We ran PW91 on Ba2ZrTiO6 (space group P4/mmm) (remark: doubtful) and found that its CBM effective mass is 0.71 m0.
When Zr3Si3N8 (space group Pm) (on the lattice of Ge3Si3N8) is calculated with WC (remark: doubtful), the CBM effective mass is 1.22 m0.
We ran optB88-vdW on As1 Br1 Ca2 (space group P-6m2, No. 187) and found that its CBM effective mass is 0.25 m0.
When MoSeS (space group P-6m2) (-0.75% biaxial strain in the (0001) plane) is calculated with GFN1-xTB (tight binding) (remark: doubtful: it relaxed to a cell whose proportions differ from the given one's by over 8%), the CBM effective mass is 1.49 m0.
We ran LDA on ordered PbGe0.5Si0.5O4 (space group C2/m, No. 12) (constrained to the Sn2GeSiO8 lattice) and found that its CBM effective mass is 0.26 m0.
When ordered W0.5Mo0.5O3 (space group Amm2, No. 38) (+3% strain along the [010] axis, no transverse cell relaxation) is calculated with r2SCAN, the CBM effective mass is 0.53 m0.
When LaSc2F9 (space group Cmmm) is calculated with PBEsol (remark: doubtful), the CBM effective mass is 3.12 m0.
We ran PBEsol on In4GaAl2P7 (space group R3m) (at 1 GPa) and found that its CBM effective mass is 0.13 m0.